{"formula": "indium zinc oxide (amorphous, 1 In per 5 Zn)", "case": "Zn atom (bonded to 4 O; 3.82 Å from the defect) at an O vacancy (charge +2; the missing O was bonded to 2 In and 2 Zn; nearest metals In at 2.4 Å, In at 2.5 Å, Zn at 2.6 Å, Zn at 2.6 Å and Zn at 3.4 Å)", "xc": "LAK on r²SCAN geometries", "remark": "such values missed their lab check; a learned potential made the glass", "quadrupole coupling C_Q of ⁶⁷Zn [MHz]": 12.3}